crystal, system, functional, remark, gallium 2p core-level binding energy minus its mean value in the film without defects [eV]
InGaZnO4 (amorphous), "Ga atom (with a share of the trapped electrons; neighbours O at 1.88, 1.89 and 1.92 Å; nearest metal In at 2.74 Å; 1.74 Å from the defect) at an O vacancy (charge 0; the missing O was bonded to 1 In, 1 Ga and 2 Zn; nearest metals In at 1.7 Å, Ga at 1.7 Å, Zn at 2.4 Å, Zn at 2.8 Å and In at 3.6 Å)", r2SCAN ΔSCF, not checked against measurements; a learned potential made the glass, -0.42